Crystal; System; Method; Remark; Result
H-covered Si(110); band of the Ge-H stretch of GeH bonded to three Si (one mode per cell) at the reacting site before the step H* + H* → H2(g) (at two bonded surface atoms (Si-H and Ge-H)), 1.3 nm² cell; GGA-PBEsol; "not checked against measurements; rough, from few k-points"; total in-plane IR intensity per cell (both components added) 140 km/mol
a-SiO2 (4.1 OH/nm²); band of the Si-O stretch of O bonded to Hf and Si (one mode per cell) at the reacting site after the step O-H* + Hf(NEtMe)4 → O-Hf(NEtMe)3* + HNEtMe, 1.5 nm² surface cell; r2SCAN+rVV10; "not checked against measurements; one small patch, and a learned potential made the glass; the product may have lower forms"; IR intensity per cell with the field normal to the surface 230 km/mol